Q: What does GGA-PBEsol give for Cs2LaScCd2S6 (space group C2/m) (superlattice period 1 + 1)?
A: The mean electron mass is 1.10 m_e.